Relaxed structures from a DFT study of these cases:
- a 2-atom Nb cluster on θ-TaN(0001), with a full layer of NH in the places of the next N
- a single Nb adatom on θ-TaN(0001), with a full layer of NH in the places of the next N
- a 3-atom Nb cluster on θ-TaN(0001), with a full layer of NH in the places of the next N
- a 4-atom Nb cluster on θ-TaN(0001), with a full layer of NH in the places of the next N
- a 5-atom Nb cluster on θ-TaN(0001), with a full layer of NH in the places of the next N
- a 6-atom Nb cluster on θ-TaN(0001), with a full layer of NH in the places of the next N

They can include metastable forms and reference structures, such as a clean host or a free molecule. Learned potentials proposed many of the starting structures, and made any amorphous part.

A slab (H12N48Nb2Ta48), relaxed in PBEsol with the first 36 atoms held:
110
Lattice="10.1499 0 0 -5.0749 8.79 0 0 0 29.4" pbc="T T F"
Ta 0 0 2
Ta 5.075 0 2
Ta 2.537 1.465 2
Ta 7.612 1.465 2
Ta 0 2.93 2
Ta 5.075 2.93 2
Ta -2.538 4.395 2
Ta 2.537 4.395 2
Ta 0 5.86 2
Ta 5.075 5.86 2
Ta -2.538 7.325 2
Ta 2.537 7.325 2
N 3.383 0 3.44
N 8.458 0 3.44
N 0.846 1.465 3.44
N 5.921 1.465 3.44
N -1.692 2.93 3.44
N 3.383 2.93 3.44
N 0.846 4.395 3.44
N 5.921 4.395 3.44
N -1.692 5.86 3.44
N 3.383 5.86 3.44
N -4.229 7.325 3.44
N 0.846 7.325 3.44
Ta 0 0 4.88
Ta 5.075 0 4.88
Ta 2.537 1.465 4.88
Ta 7.612 1.465 4.88
Ta 0 2.93 4.88
Ta 5.075 2.93 4.88
Ta -2.538 4.395 4.88
Ta 2.537 4.395 4.88
Ta 0 5.86 4.88
Ta 5.075 5.86 4.88
Ta -2.538 7.325 4.88
Ta 2.537 7.325 4.88
N 3.382 0.002 6.311
N 8.459 0.001 6.311
N 0.847 1.466 6.314
N 5.921 1.463 6.31
N -1.692 2.929 6.311
N 3.381 2.929 6.311
N 0.846 4.394 6.312
N 5.922 4.396 6.308
N -1.691 5.86 6.31
N 3.382 5.859 6.309
N -4.229 7.328 6.309
N 0.845 7.323 6.311
Ta 5.075 2.93 7.746
Ta 5.073 5.862 7.748
Ta 0 0.002 7.758
Ta 2.538 1.465 7.763
Ta 7.61 1.466 7.761
Ta 0.001 2.93 7.764
Ta -2.537 4.393 7.758
Ta 2.538 4.393 7.759
Ta 0.001 5.857 7.758
Ta -2.535 7.326 7.754
Ta 2.539 7.325 7.755
Ta -0.002 8.787 7.754
N 5.905 1.466 9.149
N 5.91 4.394 9.146
N 3.384 0.003 9.164
N 8.454 0.006 9.17
N 0.856 1.464 9.179
N 3.391 2.929 9.154
N 8.456 2.926 9.172
N 0.861 4.399 9.175
N -1.699 5.855 9.165
N 3.379 5.857 9.156
N -4.225 7.317 9.16
N 0.851 7.332 9.169
Ta 0.006 0.001 10.624
Ta 2.526 1.473 10.645
Ta 7.605 1.463 10.636
Ta 0.008 2.932 10.628
Ta 5.088 2.946 10.595
Ta 2.53 4.4 10.64
Ta 7.607 4.39 10.626
Ta 0.003 5.86 10.624
Ta 5.079 5.883 10.6
Ta -2.543 7.302 10.608
Ta 2.538 7.333 10.61
Ta 0.006 8.755 10.614
N -1.683 2.93 11.85
N -4.217 7.343 11.849
N 0.838 1.469 11.869
N 5.974 1.463 11.93
N 0.836 4.398 11.863
N 5.983 4.422 11.94
N 3.42 5.824 11.937
N -1.687 5.856 11.853
N 0.862 7.31 11.86
N 3.395 8.782 11.857
N 3.409 2.988 11.983
N -1.688 8.77 11.987
H -2.12 8.068 12.636
H 3.181 6.523 12.665
H 8.464 0.06 12.875
H 0.8 1.462 12.889
Nb 4.358 1.524 12.89
H 8.404 2.939 12.868
H 0.833 4.397 12.883
H -1.738 5.772 12.869
H 5.823 7.22 12.861
H 0.86 7.311 12.882
Nb 4.558 4.482 13.158
H 4.578 6.042 14.092
H 4.733 2.857 14.252
H 5.286 4.52 14.788

A slab (H12N48Nb2Ta48, net moment 3.1 μB), relaxed in r2SCAN+rVV10 with the first 36 atoms held:
110
Lattice="10.1499 0 0 -5.0749 8.79 0 0 0 29.4" pbc="T T F"
Ta 0 0 2
Ta 5.075 0 2
Ta 2.537 1.465 2
Ta 7.612 1.465 2
Ta 0 2.93 2
Ta 5.075 2.93 2
Ta -2.538 4.395 2
Ta 2.537 4.395 2
Ta 0 5.86 2
Ta 5.075 5.86 2
Ta -2.538 7.325 2
Ta 2.537 7.325 2
N 3.383 0 3.44
N 8.458 0 3.44
N 0.846 1.465 3.44
N 5.921 1.465 3.44
N -1.692 2.93 3.44
N 3.383 2.93 3.44
N 0.846 4.395 3.44
N 5.921 4.395 3.44
N -1.692 5.86 3.44
N 3.383 5.86 3.44
N -4.229 7.325 3.44
N 0.846 7.325 3.44
Ta 0 0 4.88
Ta 5.075 0 4.88
Ta 2.537 1.465 4.88
Ta 7.612 1.465 4.88
Ta 0 2.93 4.88
Ta 5.075 2.93 4.88
Ta -2.538 4.395 4.88
Ta 2.537 4.395 4.88
Ta 0 5.86 4.88
Ta 5.075 5.86 4.88
Ta -2.538 7.325 4.88
Ta 2.537 7.325 4.88
N 3.382 0.003 6.314
N 0.845 1.463 6.318
N 5.92 1.467 6.318
N 3.382 2.934 6.322
N 8.457 2.927 6.314
N 0.851 4.395 6.32
N 5.917 4.396 6.32
N -1.691 5.86 6.313
N 3.383 5.86 6.326
N 0.851 7.325 6.32
N 5.917 7.324 6.32
N 3.382 8.786 6.322
Ta 5.075 0.001 7.761
Ta 2.538 1.47 7.765
Ta 7.613 1.46 7.765
Ta 0 2.929 7.76
Ta 5.071 2.932 7.771
Ta 2.541 4.4 7.786
Ta 7.61 4.394 7.755
Ta 0.005 5.86 7.762
Ta 5.069 5.86 7.776
Ta -2.539 7.326 7.755
Ta 2.541 7.32 7.786
Ta 5.071 8.788 7.771
N 3.376 0.002 9.166
N 0.843 1.45 9.184
N 5.918 1.481 9.185
N 3.379 2.943 9.196
N 8.45 2.928 9.166
N 0.852 4.392 9.184
N 5.914 4.392 9.184
N -1.682 5.86 9.166
N 3.392 5.862 9.238
N 0.853 7.328 9.186
N 5.916 7.328 9.182
N 3.377 8.776 9.196
Ta 5.058 0.014 10.62
Ta 2.52 1.466 10.628
Ta 7.595 1.463 10.629
Ta -0.017 2.916 10.619
Ta -2.508 4.395 10.605
Ta -0.016 5.859 10.631
Ta -2.506 7.324 10.605
Ta 0.009 0.022 10.66
Ta 5.083 2.907 10.662
Ta 2.482 4.395 10.699
Ta 5.196 5.863 10.657
Ta 2.484 7.323 10.705
N 3.378 0.011 11.873
N 0.846 1.481 11.888
N 5.919 1.451 11.889
N 8.454 2.919 11.872
N 0.766 4.354 11.877
N -1.689 5.86 11.862
N 0.765 7.363 11.878
N 8.443 0.011 12.032
N 3.366 2.928 12.033
N 5.999 4.353 12.032
N -4.153 7.367 12.025
N 2.794 5.855 12.39
H -3.42 7.493 12.739
H 8.196 0.633 12.811
H 3.111 2.299 12.805
H 6.726 4.218 12.751
H 5.907 1.432 12.902
H 0.834 1.499 12.901
H -1.622 2.951 12.883
H 0.712 4.268 12.885
H -1.653 5.858 12.875
H 0.71 7.444 12.886
H -1.624 8.768 12.884
Nb 4.27 4.548 13.006
H 1.939 5.849 12.957
Nb 4.274 7.18 13.005

A slab (H12N48Nb2Ta48, net moment 0.2 μB), relaxed in RPBE with the first 36 atoms held:
110
Lattice="10.1499 0 0 -5.0749 8.79 0 0 0 29.4" pbc="T T F"
Ta 0 0 2
Ta 5.075 0 2
Ta 2.537 1.465 2
Ta 7.612 1.465 2
Ta 0 2.93 2
Ta 5.075 2.93 2
Ta -2.538 4.395 2
Ta 2.537 4.395 2
Ta 0 5.86 2
Ta 5.075 5.86 2
Ta -2.538 7.325 2
Ta 2.537 7.325 2
N 3.383 0 3.44
N 8.458 0 3.44
N 0.846 1.465 3.44
N 5.921 1.465 3.44
N -1.692 2.93 3.44
N 3.383 2.93 3.44
N 0.846 4.395 3.44
N 5.921 4.395 3.44
N -1.692 5.86 3.44
N 3.383 5.86 3.44
N -4.229 7.325 3.44
N 0.846 7.325 3.44
Ta 0 0 4.88
Ta 5.075 0 4.88
Ta 2.537 1.465 4.88
Ta 7.612 1.465 4.88
Ta 0 2.93 4.88
Ta 5.075 2.93 4.88
Ta -2.538 4.395 4.88
Ta 2.537 4.395 4.88
Ta 0 5.86 4.88
Ta 5.075 5.86 4.88
Ta -2.538 7.325 4.88
Ta 2.537 7.325 4.88
N 3.382 0.003 6.335
N 0.845 1.463 6.34
N 5.92 1.467 6.34
N 3.382 2.934 6.344
N 8.457 2.927 6.335
N 0.851 4.395 6.342
N 5.916 4.396 6.342
N -1.691 5.86 6.334
N 3.382 5.86 6.347
N 0.851 7.325 6.342
N 5.916 7.324 6.342
N 3.382 8.786 6.344
Ta 5.076 0 7.804
Ta 2.538 1.47 7.808
Ta 7.613 1.46 7.808
Ta 0.001 2.93 7.804
Ta 5.07 2.931 7.816
Ta 2.541 4.4 7.833
Ta 7.61 4.394 7.797
Ta 0.006 5.86 7.804
Ta 5.068 5.86 7.82
Ta -2.54 7.326 7.797
Ta 2.541 7.321 7.833
Ta 5.07 8.789 7.816
N 3.376 0.002 9.228
N 0.843 1.448 9.25
N 5.918 1.481 9.25
N 8.451 2.928 9.228
N 0.853 4.391 9.249
N 5.913 4.393 9.247
N -1.682 5.86 9.227
N 0.853 7.329 9.249
N 5.913 7.327 9.247
N 3.378 2.943 9.264
N 3.392 5.86 9.301
N 3.378 8.777 9.264
Ta 5.057 0.017 10.703
Ta 2.517 1.467 10.712
Ta 7.592 1.463 10.712
Ta -0.018 2.913 10.703
Ta -2.507 4.395 10.685
Ta -0.013 5.86 10.71
Ta 5.191 5.86 10.742
Ta -2.508 7.325 10.685
Ta 0.005 0.017 10.755
Ta 5.08 2.913 10.755
Ta 2.488 4.401 10.807
Ta 2.488 7.319 10.807
N 3.378 0.01 11.975
N 0.843 1.478 11.995
N 5.918 1.452 11.995
N 8.453 2.92 11.975
N 0.759 4.355 11.983
N -1.686 5.86 11.963
N 0.759 7.365 11.983
N 6.012 4.368 12.147
N -4.138 7.352 12.147
N 8.437 0.014 12.151
N 3.362 2.916 12.151
N 2.783 5.86 12.523
H 8.199 0.643 12.932
H 3.125 2.286 12.932
H 6.746 4.302 12.876
H -3.405 7.418 12.878
H 5.912 1.428 13.013
H 0.837 1.502 13.013
H -1.639 2.957 12.993
H 0.691 4.279 12.996
H -1.649 5.86 12.981
H 0.691 7.441 12.996
H -1.639 8.763 12.993
Nb 4.292 4.557 13.136
H 1.941 5.86 13.121
Nb 4.292 7.162 13.135

A slab (H12N48Nb2Ta48, net moment 0.2 μB), relaxed in r2SCAN+rVV10 with the first 36 atoms held:
110
Lattice="10.1499 0 0 -5.0749 8.79 0 0 0 29.4" pbc="T T F"
Ta 0 0 2
Ta 5.075 0 2
Ta 2.537 1.465 2
Ta 7.612 1.465 2
Ta 0 2.93 2
Ta 5.075 2.93 2
Ta -2.538 4.395 2
Ta 2.537 4.395 2
Ta 0 5.86 2
Ta 5.075 5.86 2
Ta -2.538 7.325 2
Ta 2.537 7.325 2
N 3.383 0 3.44
N 8.458 0 3.44
N 0.846 1.465 3.44
N 5.921 1.465 3.44
N -1.692 2.93 3.44
N 3.383 2.93 3.44
N 0.846 4.395 3.44
N 5.921 4.395 3.44
N -1.692 5.86 3.44
N 3.383 5.86 3.44
N -4.229 7.325 3.44
N 0.846 7.325 3.44
Ta 0 0 4.88
Ta 5.075 0 4.88
Ta 2.537 1.465 4.88
Ta 7.612 1.465 4.88
Ta 0 2.93 4.88
Ta 5.075 2.93 4.88
Ta -2.538 4.395 4.88
Ta 2.537 4.395 4.88
Ta 0 5.86 4.88
Ta 5.075 5.86 4.88
Ta -2.538 7.325 4.88
Ta 2.537 7.325 4.88
N 3.383 0 6.315
N 8.457 0.001 6.318
N 0.846 1.465 6.315
N 5.921 1.466 6.317
N 3.385 2.93 6.318
N 8.457 2.93 6.317
N 0.846 4.395 6.315
N 5.921 4.394 6.317
N -1.693 5.859 6.318
N 3.383 5.86 6.315
N -4.229 7.325 6.315
N 0.846 7.325 6.315
Ta -0.001 0.003 7.768
Ta 5.075 0 7.767
Ta 2.54 1.464 7.768
Ta 7.61 1.468 7.773
Ta 0 2.93 7.767
Ta 5.079 2.93 7.773
Ta 2.54 4.396 7.767
Ta 7.61 4.392 7.773
Ta -0.001 5.857 7.768
Ta 5.075 5.86 7.767
Ta -2.54 7.323 7.768
Ta 2.535 7.327 7.768
N 8.451 0.013 9.185
N 0.849 1.472 9.175
N 5.922 1.467 9.184
N 3.398 2.93 9.184
N 8.456 2.93 9.184
N 0.849 4.388 9.174
N 5.921 4.393 9.184
N -1.699 5.847 9.184
N 3.388 5.867 9.175
N 0.838 7.325 9.174
N 5.912 7.324 9.175
N -1.688 8.783 9.174
Ta 10.132 0.006 10.638
Ta 2.551 1.478 10.638
Ta 0.016 2.931 10.627
Ta 2.552 4.383 10.638
Ta -0.018 5.854 10.638
Ta 5.067 5.874 10.627
Ta -2.534 7.306 10.638
Ta 2.541 7.344 10.638
Ta -0.009 8.776 10.627
Ta 7.624 1.445 10.662
Ta 5.052 2.93 10.66
Ta -2.527 4.415 10.66
N 0.859 1.453 11.868
N 3.36 2.93 11.883
N 0.859 4.407 11.868
N -1.681 5.88 11.883
N 3.366 5.866 11.868
N -4.226 7.342 11.868
N 0.849 7.308 11.868
N -1.709 8.784 11.868
N 3.395 8.769 11.883
N 5.892 1.414 12.006
N -1.634 2.929 12.007
N 5.894 4.441 12.008
H 5.558 0.826 12.781
H -0.955 2.924 12.779
H 5.547 5.04 12.769
H 0.891 1.424 12.88
H 3.358 2.932 12.895
H 0.89 4.435 12.88
H -1.682 5.881 12.895
H 3.325 5.878 12.88
H 0.858 7.266 12.88
H -4.216 7.384 12.88
H -1.748 8.772 12.88
H 3.399 8.763 12.895
Nb 6.767 2.929 13.11
Nb 6.762 2.942 15.456

A slab (H12N48Nb2Ta48, net moment 2.2 μB), relaxed in RPBE with the first 36 atoms held:
110
Lattice="10.1499 0 0 -5.0749 8.79 0 0 0 29.4" pbc="T T F"
Ta 0 0 2
Ta 5.075 0 2
Ta 2.537 1.465 2
Ta 7.612 1.465 2
Ta 0 2.93 2
Ta 5.075 2.93 2
Ta -2.538 4.395 2
Ta 2.537 4.395 2
Ta 0 5.86 2
Ta 5.075 5.86 2
Ta -2.538 7.325 2
Ta 2.537 7.325 2
N 3.383 0 3.44
N 8.458 0 3.44
N 0.846 1.465 3.44
N 5.921 1.465 3.44
N -1.692 2.93 3.44
N 3.383 2.93 3.44
N 0.846 4.395 3.44
N 5.921 4.395 3.44
N -1.692 5.86 3.44
N 3.383 5.86 3.44
N -4.229 7.325 3.44
N 0.846 7.325 3.44
Ta 0 0 4.88
Ta 5.075 0 4.88
Ta 2.537 1.465 4.88
Ta 7.612 1.465 4.88
Ta 0 2.93 4.88
Ta 5.075 2.93 4.88
Ta -2.538 4.395 4.88
Ta 2.537 4.395 4.88
Ta 0 5.86 4.88
Ta 5.075 5.86 4.88
Ta -2.538 7.325 4.88
Ta 2.537 7.325 4.88
N 3.383 0 6.335
N 8.457 0.002 6.338
N 0.846 1.465 6.335
N 5.921 1.466 6.338
N 3.385 2.93 6.338
N 8.456 2.93 6.338
N 0.846 4.395 6.335
N 5.921 4.394 6.338
N -1.693 5.858 6.338
N 3.383 5.86 6.335
N -4.229 7.326 6.335
N 0.846 7.325 6.335
Ta -0.001 0.003 7.811
Ta 5.075 0 7.811
Ta 2.54 1.464 7.811
Ta 7.611 1.468 7.819
Ta 0 2.93 7.811
Ta 5.078 2.93 7.819
Ta 2.54 4.396 7.811
Ta 7.611 4.393 7.819
Ta -0.001 5.857 7.811
Ta 5.075 5.86 7.811
Ta -2.54 7.323 7.811
Ta 2.535 7.327 7.811
N 0.851 1.471 9.238
N 0.851 4.389 9.238
N 3.386 5.868 9.238
N 0.838 7.323 9.238
N 5.912 7.327 9.238
N -1.69 8.782 9.238
N 8.449 0.015 9.252
N 5.922 1.468 9.25
N 3.4 2.93 9.251
N 8.455 2.93 9.25
N 5.922 4.392 9.25
N -1.7 5.845 9.251
Ta -0.004 0.008 10.724
Ta 2.545 1.464 10.723
Ta 0.017 2.931 10.713
Ta 2.546 4.396 10.723
Ta -0.003 5.853 10.723
Ta 5.066 5.875 10.713
Ta -2.543 7.318 10.723
Ta 2.533 7.332 10.723
Ta -0.009 8.775 10.713
Ta 7.623 1.446 10.755
Ta 5.052 2.93 10.754
Ta -2.527 4.415 10.753
N 0.854 1.462 11.98
N 3.354 2.93 11.994
N 0.854 4.398 11.98
N -1.678 5.885 11.994
N 3.376 5.866 11.981
N -4.231 7.334 11.981
N 0.844 7.317 11.98
N -1.699 8.784 11.98
N 3.398 8.764 11.995
N 5.893 1.417 12.132
N -1.64 2.93 12.132
N 5.897 4.435 12.134
H 5.538 0.797 12.877
H -0.919 2.925 12.873
H 5.529 5.07 12.862
H 0.887 1.445 12.998
H 3.353 2.932 13.012
H 0.886 4.414 12.998
H -1.679 5.885 13.011
H 3.344 5.885 12.998
H 0.842 7.28 12.998
H -4.232 7.371 12.998
H -1.729 8.765 12.998
H 3.401 8.76 13.012
Nb 6.767 2.927 13.249
Nb 6.76 2.953 15.652

A slab (H12N48Nb3Ta48), relaxed in PBEsol with the first 36 atoms held:
111
Lattice="10.1499 0 0 -5.0749 8.79 0 0 0 29.4" pbc="T T F"
Ta 0 0 2
Ta 5.075 0 2
Ta 2.537 1.465 2
Ta 7.612 1.465 2
Ta 0 2.93 2
Ta 5.075 2.93 2
Ta -2.538 4.395 2
Ta 2.537 4.395 2
Ta 0 5.86 2
Ta 5.075 5.86 2
Ta -2.538 7.325 2
Ta 2.537 7.325 2
N 3.383 0 3.44
N 8.458 0 3.44
N 0.846 1.465 3.44
N 5.921 1.465 3.44
N -1.692 2.93 3.44
N 3.383 2.93 3.44
N 0.846 4.395 3.44
N 5.921 4.395 3.44
N -1.692 5.86 3.44
N 3.383 5.86 3.44
N -4.229 7.325 3.44
N 0.846 7.325 3.44
Ta 0 0 4.88
Ta 5.075 0 4.88
Ta 2.537 1.465 4.88
Ta 7.612 1.465 4.88
Ta 0 2.93 4.88
Ta 5.075 2.93 4.88
Ta -2.538 4.395 4.88
Ta 2.537 4.395 4.88
Ta 0 5.86 4.88
Ta 5.075 5.86 4.88
Ta -2.538 7.325 4.88
Ta 2.537 7.325 4.88
N 3.384 0.003 6.312
N 8.456 0.001 6.306
N 0.847 1.468 6.312
N 5.917 1.468 6.313
N -1.691 2.93 6.31
N 3.383 2.93 6.318
N 0.85 4.394 6.313
N 5.918 4.391 6.313
N -1.69 5.859 6.306
N 3.381 5.856 6.312
N 0.845 7.326 6.31
N 5.92 7.324 6.306
Ta 0 0.002 7.746
Ta -2.536 7.326 7.746
Ta 5.076 0.005 7.76
Ta 2.54 1.47 7.766
Ta 7.611 1.468 7.754
Ta 0.003 2.933 7.76
Ta 5.069 2.929 7.776
Ta -2.537 4.394 7.752
Ta 2.539 4.39 7.776
Ta 0.003 5.86 7.755
Ta 5.072 5.855 7.754
Ta 2.536 7.325 7.752
N 8.462 0.004 9.148
N -1.691 5.866 9.148
N 5.914 7.314 9.149
N 3.386 0.001 9.159
N 0.844 1.468 9.159
N 5.917 1.475 9.176
N -1.675 2.928 9.163
N 3.379 2.922 9.205
N 0.856 4.397 9.176
N 5.918 4.385 9.169
N 3.376 5.853 9.169
N 0.836 7.339 9.163
Ta 2.485 1.375 10.643
Ta 7.622 1.476 10.602
Ta -0.014 2.937 10.639
Ta -2.519 4.399 10.6
Ta 0.004 5.873 10.602
Ta 5.078 5.866 10.61
Ta -2.548 7.306 10.586
Ta 2.531 7.343 10.6
Ta 0.013 8.781 10.639
Ta 5.063 8.772 10.586
Ta 5.089 2.963 10.683
Ta 2.558 4.424 10.683
N 8.455 0.005 11.84
N -1.685 5.86 11.84
N 5.92 7.323 11.835
N 0.781 1.427 11.941
N 8.444 2.933 11.856
N 5.994 4.44 11.851
N 3.385 5.946 11.851
N 0.855 7.315 11.856
N -1.693 8.715 11.941
N 5.966 1.468 11.974
N 0.826 4.436 11.974
N 3.674 3.433 12.347
H 0.459 0.85 12.743
H -2.031 8.15 12.745
H 6.592 1.409 12.793
H 0.46 4.949 12.793
H -1.705 2.954 12.876
H 4.104 4.179 12.923
H 6.072 4.444 12.868
H -1.734 5.845 12.861
H 3.35 6.015 12.868
H 0.873 7.326 12.876
H 5.901 7.29 12.856
H 3.391 8.745 12.861
Nb 4.084 1.514 13.053
Nb 1.806 2.828 13.054
Nb 2.664 1.685 15.151

A slab (H12N48Nb3Ta48), relaxed in PBEsol with the first 36 atoms held:
111
Lattice="10.1499 0 0 -5.0749 8.79 0 0 0 29.4" pbc="T T F"
Ta 0 0 2
Ta 5.075 0 2
Ta 2.537 1.465 2
Ta 7.612 1.465 2
Ta 0 2.93 2
Ta 5.075 2.93 2
Ta -2.538 4.395 2
Ta 2.537 4.395 2
Ta 0 5.86 2
Ta 5.075 5.86 2
Ta -2.538 7.325 2
Ta 2.537 7.325 2
N 3.383 0 3.44
N 8.458 0 3.44
N 0.846 1.465 3.44
N 5.921 1.465 3.44
N -1.692 2.93 3.44
N 3.383 2.93 3.44
N 0.846 4.395 3.44
N 5.921 4.395 3.44
N -1.692 5.86 3.44
N 3.383 5.86 3.44
N -4.229 7.325 3.44
N 0.846 7.325 3.44
Ta 0 0 4.88
Ta 5.075 0 4.88
Ta 2.537 1.465 4.88
Ta 7.612 1.465 4.88
Ta 0 2.93 4.88
Ta 5.075 2.93 4.88
Ta -2.538 4.395 4.88
Ta 2.537 4.395 4.88
Ta 0 5.86 4.88
Ta 5.075 5.86 4.88
Ta -2.538 7.325 4.88
Ta 2.537 7.325 4.88
N 0.845 1.462 6.312
N 5.92 1.468 6.312
N 3.384 2.932 6.316
N 8.456 2.932 6.312
N 0.848 4.396 6.312
N 5.921 4.395 6.318
N -1.694 5.86 6.315
N 3.383 5.86 6.318
N -4.229 7.325 6.318
N 0.848 7.324 6.312
N -1.694 8.788 6.312
N 3.384 8.788 6.315
Ta 5.075 0 7.746
Ta 0 2.93 7.746
Ta 2.539 1.468 7.754
Ta 7.614 1.462 7.754
Ta 5.076 2.932 7.762
Ta 2.539 4.397 7.762
Ta 7.61 4.395 7.762
Ta -0.004 5.86 7.754
Ta 5.075 5.86 7.752
Ta -2.54 7.325 7.762
Ta 2.539 7.323 7.762
Ta -5.074 8.788 7.762
N 0.845 1.457 9.163
N 5.92 1.473 9.163
N 3.39 2.942 9.178
N 8.451 2.934 9.163
N 0.853 4.399 9.163
N 5.926 4.386 9.168
N -1.706 5.86 9.178
N 3.372 5.86 9.168
N -4.224 7.334 9.168
N 0.853 7.321 9.163
N -1.699 8.786 9.163
N 3.39 8.778 9.178
Ta 5.075 0 10.581
Ta 2.545 1.478 10.596
Ta 7.62 1.452 10.596
Ta 0 2.93 10.581
Ta -0.015 5.86 10.596
Ta 5.075 5.861 10.565
Ta 0.024 0.005 10.662
Ta 5.099 2.925 10.662
Ta 2.521 4.413 10.662
Ta 7.604 4.372 10.662
Ta -2.545 7.348 10.662
Ta 2.521 7.307 10.662
N 3.423 0.033 11.84
N 5.929 1.414 11.84
N 0.854 1.516 11.84
N -1.652 2.897 11.84
N 0.797 4.377 11.84
N 0.797 7.343 11.84
N 8.429 0.051 11.962
N 3.353 2.879 11.962
N -1.633 5.86 11.962
N 6.148 4.001 12.294
N 2.927 5.859 12.294
N -4.002 7.719 12.294
H 3.5 0.035 12.86
H 8.16 0.518 12.855
H 5.892 1.346 12.861
H 0.818 1.583 12.86
H 3.084 2.412 12.856
H -1.575 2.895 12.86
H 0.757 4.312 12.86
H -1.095 5.861 12.855
H 0.756 7.409 12.86
H 6.546 3.311 13.001
Nb 4.285 4.493 13.022
H 2.131 5.86 13.001
Nb 6.652 5.86 13.021
Nb 4.286 7.225 13.022
H -3.604 8.409 13.002

A slab (H12N48Nb3Ta48, net moment 2.7 μB), relaxed in PBEsol with the first 36 atoms held:
111
Lattice="10.1499 0 0 -5.0749 8.79 0 0 0 29.4" pbc="T T F"
Ta 0 0 2
Ta 5.075 0 2
Ta 2.537 1.465 2
Ta 7.612 1.465 2
Ta 0 2.93 2
Ta 5.075 2.93 2
Ta -2.538 4.395 2
Ta 2.537 4.395 2
Ta 0 5.86 2
Ta 5.075 5.86 2
Ta -2.538 7.325 2
Ta 2.537 7.325 2
N 3.383 0 3.44
N 8.458 0 3.44
N 0.846 1.465 3.44
N 5.921 1.465 3.44
N -1.692 2.93 3.44
N 3.383 2.93 3.44
N 0.846 4.395 3.44
N 5.921 4.395 3.44
N -1.692 5.86 3.44
N 3.383 5.86 3.44
N -4.229 7.325 3.44
N 0.846 7.325 3.44
Ta 0 0 4.88
Ta 5.075 0 4.88
Ta 2.537 1.465 4.88
Ta 7.612 1.465 4.88
Ta 0 2.93 4.88
Ta 5.075 2.93 4.88
Ta -2.538 4.395 4.88
Ta 2.537 4.395 4.88
Ta 0 5.86 4.88
Ta 5.075 5.86 4.88
Ta -2.538 7.325 4.88
Ta 2.537 7.325 4.88
N 3.383 0.002 6.305
N 0.845 1.464 6.309
N 5.92 1.466 6.309
N 3.382 2.934 6.313
N 8.458 2.928 6.305
N 0.851 4.395 6.311
N 5.917 4.396 6.311
N -1.69 5.86 6.304
N 3.382 5.86 6.318
N 0.851 7.325 6.311
N 5.917 7.324 6.311
N 3.382 8.786 6.313
Ta -2.538 4.394 7.744
Ta -2.538 7.326 7.744
Ta 5.076 0.001 7.75
Ta 2.537 1.468 7.753
Ta 7.612 1.462 7.753
Ta 0.001 2.929 7.75
Ta 5.071 2.931 7.758
Ta 2.542 4.399 7.775
Ta 0.007 5.86 7.752
Ta 5.07 5.86 7.765
Ta 2.542 7.321 7.775
Ta 5.071 8.789 7.758
N 8.454 2.932 9.146
N -1.677 5.86 9.147
N -1.696 8.788 9.146
N 0.838 1.449 9.162
N 5.913 1.481 9.162
N 3.378 2.938 9.175
N 0.856 4.391 9.168
N 5.92 4.391 9.156
N 3.389 5.86 9.204
N -4.23 7.33 9.156
N 0.856 7.329 9.168
N 3.378 8.783 9.174
Ta 0.005 0.016 10.637
Ta 5.061 0.015 10.597
Ta 2.524 1.463 10.601
Ta 7.599 1.467 10.601
Ta -0.014 2.915 10.597
Ta 5.08 2.914 10.637
Ta -2.514 4.395 10.582
Ta -0.008 5.86 10.608
Ta 5.181 5.86 10.636
Ta -2.514 7.325 10.582
Ta 2.498 4.397 10.68
Ta 2.498 7.323 10.679
N 3.379 0.006 11.837
N 8.454 2.924 11.838
N 0.769 4.354 11.848
N -1.69 5.86 11.833
N 0.769 7.366 11.848
N 0.851 1.479 11.854
N 5.926 1.451 11.854
N 5.984 4.364 11.94
N -4.166 7.356 11.94
N 8.437 0.033 11.975
N 3.362 2.897 11.975
N 2.799 5.86 12.334
H 6.644 4.395 12.743
H -3.505 7.325 12.743
H 8.182 0.612 12.794
H 3.106 2.319 12.794
H 5.905 1.445 12.875
H 0.83 1.484 12.875
H -1.661 2.963 12.859
H 0.727 4.288 12.867
H -1.646 5.86 12.854
H 1.936 5.86 12.91
H 0.727 7.432 12.867
H -1.661 8.757 12.859
Nb 4.258 4.555 13.04
Nb 4.258 7.165 13.041
Nb 4.834 5.86 15.194
